Simulation summary

Calculations on an O atom (bonded to 3 In; 3.80 Å from the defect) at an O vacancy holding one H (charge +1; as H on metal; the missing O was bonded to 2 In and 1 Zn; nearest metals In at 2.0 Å, In at 2.1 Å, Zn at 2.2 Å, Zn at 3.1 Å and Ga at 3.2 Å) in low-density a-InGaZnO4 model with ρ = 5.24 g·cm⁻³ with LAK on r2SCAN geometries (remark: such values missed their lab check; a learned potential made the glass) yield a C_Q(¹⁷O) of 1.73 MHz.
Calculations on an O atom (bonded to 1 In and 3 Zn; 3.42 Å from the defect) at an O vacancy (charge 0; the missing O was bonded to 1 In, 1 Ga and 2 Zn; nearest metals Ga at 1.7 Å, Zn at 1.7 Å, Zn at 1.9 Å, In at 2.8 Å and Ga at 3.5 Å) in amorphous 1:3:6 indium-gallium-zinc oxide with r²SCAN (remark: such values missed their lab check; a learned potential made the glass) yield a C_Q(¹⁷O) of 3.66 MHz and an asymmetry η_Q of the quadrupole coupling tensor of 0.69.
Calculations on an O atom (bonded to 1 In, 2 Ga and 1 Zn; to 1 In and 2 Ga without the defect; 3.03 Å from the defect) at an O vacancy holding two H (charge +2; as one H on metal and a hydroxyl; the missing O was bonded to 2 In and 1 Zn; nearest metals In at 1.9 Å, Zn at 2.3 Å, In at 2.6 Å, Ga at 2.9 Å and Ga at 3.3 Å) in amorphous 3:2:1 indium-gallium-zinc oxide with LAK on r2SCAN geometries (remark: such values missed their lab check; a learned potential made the glass) yield a C_Q(¹⁷O) of 2.47 MHz.
Calculations on an O atom (bonded to 1 In and 3 Zn; 3.12 Å from the defect) at an O vacancy holding one H (charge -1; as H on metal; the missing O was bonded to 1 Ga and 2 Zn; nearest metals Zn at 1.6 Å, Zn at 1.7 Å, Zn at 2.1 Å, Zn at 2.2 Å and Zn at 3.3 Å) in amorphous 1:1:4 indium-gallium-zinc oxide with LAK on r2SCAN geometries (remark: such values missed their lab check; a learned potential made the glass; it may ionize in a larger cell; metals trap two of the electrons, and in HSE06 such forms are almost never as stable as charge +1; includes a lasting rearrangement of the glass) yield a C_Q(¹⁷O) of -2.49 MHz.
With HSE06 on r2SCAN geometries, we obtain for an O atom (bonded to 3 In at 2.06 to 2.17 Å) in amorphous 5:1:3 indium-gallium-zinc oxide (pristine structure from quench run 1) (remark: such values missed their lab check; a learned potential made the glass; the sign means little, as η is near 1) a C_Q(¹⁷O) of 3.68 MHz.
Calculations on an O atom (bonded to 2 In and 2 Zn; 2.90 Å from the defect) (the higher in coupling of 2 such) at an O vacancy holding two H (charge 0; as two H on metals; the missing O was bonded to 4 In; nearest metals In at 2.1 Å, In at 2.1 Å, In at 2.3 Å, In at 2.5 Å and In at 3.5 Å) in a-InZnO (In:Zn = 1:1) with HSE06 on r2SCAN geometries (remark: such values missed their lab check; a learned potential made the glass; includes a lasting rearrangement of the glass; the sign means little, as η is near 1) yield a C_Q(¹⁷O) of 3.65 MHz.
Calculations on an O atom (bonded to 2 In and 2 Zn at 2.04 to 2.29 Å) in amorphous 5:1:6 indium-gallium-zinc oxide (pristine structure from quench run 3) with r²SCAN (remark: such values missed their lab check; a learned potential made the glass) yield a C_Q(¹⁷O) of 3.85 MHz and an asymmetry η_Q of the quadrupole coupling tensor of 0.87.
With LAK on r2SCAN geometries, we obtain for an O atom (bonded to 1 In and 2 Ga at 1.86 to 2.23 Å) in a-InGaO (In:Ga = 1:1) (pristine structure from quench run 4) (remark: such values missed their lab check; a learned potential made the glass) a C_Q(¹⁷O) of 5.29 MHz.
Calculations on an O atom (bonded to 2 In and 1 Ga; 2.94 Å from the defect) at an O vacancy (charge +2; the missing O was bonded to 4 In; nearest metals In at 2.4 Å, Ga at 2.4 Å, In at 2.6 Å, In at 2.7 Å and In at 2.7 Å) in amorphous 3:1:1 indium-gallium-zinc oxide with r²SCAN (remark: such values missed their lab check; a learned potential made the glass; the structure isn't a minimum in HSE06) yield a C_Q(¹⁷O) of -3.41 MHz and an asymmetry η_Q of the quadrupole coupling tensor of 0.70.
Calculations on an O atom (bonded to 2 In and 1 Ga; to 3 In and 1 Ga without the defect; 3.45 Å from the defect) at interstitial H (charge +1; as a hydroxyl; nearest metals Ga at 2.3 Å, Zn at 2.5 Å, In at 2.7 Å, Ga at 2.7 Å and Zn at 2.8 Å) in amorphous 2:1:1 indium-gallium-zinc oxide with r²SCAN (remark: such values missed their lab check; a learned potential made the glass) yield a C_Q(¹⁷O) of -2.33 MHz and an asymmetry η_Q of the quadrupole coupling tensor of 0.89.
With LAK on r2SCAN geometries, we obtain for an O atom (bonded to 2 Ga and 1 Zn; to 1 In, 2 Ga and 1 Zn without the defect; 2.79 Å from the defect) at interstitial H (charge -1; as a hydroxyl; nearest metals In at 2.5 Å, Zn at 2.5 Å, In at 2.9 Å, Zn at 3.0 Å and In at 3.2 Å) in amorphous 2:2:1 indium-gallium-zinc oxide (remark: such values missed their lab check; a learned potential made the glass; metals trap two of the electrons, and in HSE06 such forms are almost never as stable as charge +1; includes a lasting rearrangement of the glass) a C_Q(¹⁷O) of 3.46 MHz.
With LAK on r2SCAN geometries, we obtain for an O atom (bonded to 1 In and 2 Ga; to 1 In, 1 Ga and 1 Zn without the defect; 3.45 Å from the defect) at an O vacancy (charge 0; the missing O was bonded to 3 Ga; nearest metals Ga at 1.4 Å, Ga at 1.6 Å, Ga at 3.3 Å, Zn at 3.3 Å and Zn at 3.3 Å) in amorphous 1:3:2 indium-gallium-zinc oxide (remark: such values missed their lab check; a learned potential made the glass) a C_Q(¹⁷O) of 4.01 MHz.
Calculations on an O atom (bonded to 2 In, 1 Ga and 1 Zn at 1.83 to 2.33 Å) in amorphous 4:2:3 indium-gallium-zinc oxide (pristine structure from quench run 3) with r2SCAN with semicore states (remark: such values missed their lab check; a learned potential made the glass) yield a C_Q(¹⁷O) of -3.78 MHz.
Calculations on an O atom (bonded to 2 In, 1 Ga and 1 Zn at 1.90 to 2.32 Å) in amorphous 4:1:1 indium-gallium-zinc oxide (pristine structure from quench run 3) with r2SCAN with semicore states (remark: such values missed their lab check; a learned potential made the glass) yield a C_Q(¹⁷O) of -2.91 MHz.
With r2SCAN with semicore states, we obtain for an O atom (bonded to 2 In and 1 Zn at 1.95 to 2.14 Å) in amorphous 1:1:2 indium-gallium-zinc oxide (pristine structure from quench run 3) (remark: such values missed their lab check; a learned potential made the glass) a C_Q(¹⁷O) of 3.98 MHz.